DFT results

[r2SCAN+rVV10] Ba(PF6)2 in P1: mean Bader charge (Ba) = 1.79 e, mean Bader charge (P) = 3.99 e, mean Bader charge (F) = -0.81 e
[DFT-r2SCAN] orthorhombic Au₈InMg₂ in Immm, no. 71: mean Bader charge (Mg) = 1.65 e, mean Bader charge (Au) = -0.53 e, mean Bader charge (In) = 0.93 e
[DFT-r2SCAN] HfNiRhGa in F-43m: mean Bader charge (Hf) = 1.66 e, mean Bader charge (Ni) = -0.53 e, mean Bader charge (Rh) = -1.27 e, mean Bader charge (Ga) = 0.14 e
[DFT-r2SCAN] rhombohedral Hf₃N₈ScZr₄ in R3̄m, no. 166: mean Bader charge (Sc) = 1.77 e, mean Bader charge (Hf) = 2.14 e, mean Bader charge (Zr) = 1.92 e, mean Bader charge (N) = -1.99 e
[DFT-r2SCAN] La2PtZn4Ge3 in P-4m2: mean Bader charge (La) = 1.54 e, mean Bader charge (Pt) = -1.24 e, mean Bader charge (Zn) = 0.13 e, mean Bader charge (Ge) = -0.78 e
[DFT-r2SCAN] tetragonal Mn₂NpSi₂ in I4/mmm, no. 139: mean Bader charge (Np) = 1.38 e, mean Bader charge (Mn) = 0.32 e, mean Bader charge (Si) = -1.00 e
[DFT-r2SCAN] orthorhombic Ga₈SnZn₂ in Cmmm, no. 65: mean Bader charge (Zn) = -0.03 e, mean Bader charge (Ga) = -0.02 e, mean Bader charge (Sn) = 0.20 e
[r2SCAN+U+rVV10] monoclinic Br₄CsCuK in P2₁/m, no. 11: mean Bader charge (Cs) = 0.86 e, mean Bader charge (K) = 0.85 e, mean Bader charge (Cu) = 0.75 e, mean Bader charge (Br) = -0.62 e
[r2SCAN+U+rVV10] K2MnI2Br4 in C2/m: mean Bader charge (K) = 0.86 e, mean Bader charge (Mn) = 1.34 e, mean Bader charge (I) = -0.39 e, mean Bader charge (Br) = -0.57 e
[r2SCAN+rVV10] monoclinic PbSr₅Te₆ in C2/m, no. 12: mean Bader charge (Sr) = 1.48 e, mean Bader charge (Pb) = 0.84 e, mean Bader charge (Te) = -1.37 e
[DFT-r2SCAN] SrPd8Cu4 in I4/mmm: mean Bader charge (Sr) = 1.39 e, mean Bader charge (Pd) = -0.25 e, mean Bader charge (Cu) = 0.15 e
[r2SCAN+rVV10] rhombohedral AlSeSi in R3̄m, no. 166: mean Bader charge (Al) = 2.07 e, mean Bader charge (Si) = -0.58 e, mean Bader charge (Se) = -1.49 e
[r2SCAN+U] rhombohedral Fe₁₃O₁₄ in R3̄, no. 148: mean Bader charge (Fe) = 1.50 e, mean Bader charge (O) = -1.40 e
[DFT-r2SCAN] tetragonal AgPt₅ in P4/mmm, no. 123: mean Bader charge (Pt) = -0.05 e, mean Bader charge (Ag) = 0.24 e
[DFT-r2SCAN] rhombohedral Al₃IrSc₂ in R3̄m, no. 166: mean Bader charge (Sc) = 1.48 e, mean Bader charge (Ir) = -4.27 e, mean Bader charge (Al) = 0.43 e
[DFT-r2SCAN] orthorhombic AuGe₄La₂Pt in Amm2, no. 38: mean Bader charge (La) = 1.59 e, mean Bader charge (Pt) = -1.25 e, mean Bader charge (Au) = -1.05 e, mean Bader charge (Ge) = -0.22 e
[DFT-r2SCAN] hexagonal Al₃CuGe₂Sc₃ in P6̄2m, no. 189: mean Bader charge (Sc) = 1.49 e, mean Bader charge (Cu) = -2.50 e, mean Bader charge (Al) = 0.93 e, mean Bader charge (Ge) = -2.38 e
[DFT-r2SCAN] tetragonal Al₈NiSc₂ in P4/mmm, no. 123: mean Bader charge (Sc) = 1.28 e, mean Bader charge (Ni) = -3.71 e, mean Bader charge (Al) = 0.14 e
[r2SCAN+rVV10] orthorhombic IPuSe in Pmmn, no. 59: mean Bader charge (Pu) = 1.75 e, mean Bader charge (Se) = -1.16 e, mean Bader charge (I) = -0.60 e
[DFT-r2SCAN] monoclinic BaPd(NO₂)₄·H₂O in P2₁/c, no. 14: mean Bader charge (Ba) = 1.72 e, mean Bader charge (Pd) = 0.85 e, mean Bader charge (N) = 0.49 e, mean Bader charge (H) = 0.62 e, mean Bader charge (O) = -0.64 e
[r2SCAN+rVV10] triclinic C₁₀H₁₀F₆O in P1̄, no. 2: mean Bader charge (C) = 0.46 e, mean Bader charge (H) = 0.06 e, mean Bader charge (O) = -1.19 e, mean Bader charge (F) = -0.67 e
[r2SCAN+rVV10] SrIBr2 in C2/m: mean Bader charge (Sr) = 1.58 e, mean Bader charge (I) = -0.04 e, mean Bader charge (Br) = -0.77 e
[DFT-r2SCAN] orthorhombic BaO₆Sc₄ in Cmcm, no. 63: mean Bader charge (Ba) = 1.47 e, mean Bader charge (Sc) = 1.85 e, mean Bader charge (O) = -1.48 e
[DFT-r2SCAN] triclinic CPY₂ in P1, no. 1: mean Bader charge (Y) = 1.69 e, mean Bader charge (C) = -1.43 e, mean Bader charge (P) = -1.96 e
[r2SCAN+rVV10] monoclinic Cl₃GaH₆N₂ in C2/m, no. 12: mean Bader charge (Ga) = 1.77 e, mean Bader charge (N) = -1.20 e, mean Bader charge (H) = 0.46 e, mean Bader charge (Cl) = -0.70 e
[DFT-r2SCAN] tetragonal H₂Mg₃O₁₀S₂ in P4₃2₁2, no. 96: mean Bader charge (Mg) = 1.78 e, mean Bader charge (H) = 0.58 e, mean Bader charge (S) = 4.15 e, mean Bader charge (O) = -1.48 e
[r2SCAN+rVV10] tetragonal Br₁₀Cs₄Sr₃ in I4/mmm, no. 139: mean Bader charge (Cs) = 0.88 e, mean Bader charge (Sr) = 1.57 e, mean Bader charge (Br) = -0.82 e
[r2SCAN+rVV10] ZnScInTe3 in Pnma: mean Bader charge (Zn) = 0.49 e, mean Bader charge (Sc) = 1.69 e, mean Bader charge (In) = 0.60 e, mean Bader charge (Te) = -0.92 e
[DFT-r2SCAN] tetragonal As₂O₂Sr₂Zn₃ in I4/mmm, no. 139: mean Bader charge (Sr) = 1.53 e, mean Bader charge (Zn) = 0.74 e, mean Bader charge (As) = -1.23 e, mean Bader charge (O) = -1.41 e
[r2SCAN+rVV10] orthorhombic KNpS₃Zn in Cmcm, no. 63: mean Bader charge (K) = 0.84 e, mean Bader charge (Zn) = 0.83 e, mean Bader charge (Np) = 1.87 e, mean Bader charge (S) = -1.18 e
[DFT-r2SCAN] ScGeO in P4/nmm: mean Bader charge (Sc) = 1.94 e, mean Bader charge (Ge) = -0.57 e, mean Bader charge (O) = -1.37 e
[DFT-r2SCAN] monoclinic InPt in C2/m, no. 12: mean Bader charge (Pt) = -0.84 e, mean Bader charge (In) = 0.84 e